Calculated properties

PBEsol ΔSCF on r2SCAN+rVV10 geometries gives a surface Al atom (bonded to 9 Al, and to F of the adsorbate; 0.2 Å above the adsorbate-free surface's top heavy atom) beside reacted ClF3 (split into Cl (on Al) and 3 × F (on Al)) on bare Al(111) (coverage 0.91 per nm²) (remark: its lab check passed, but had no case like this; other products may be lower) an Al 2p3/2 core-level binding energy relative to E_F (calibrated against one experimental peak) of 73.24 eV and a ΔE_B(Al 2p3/2) relative to the substrate line of 0.59 eV.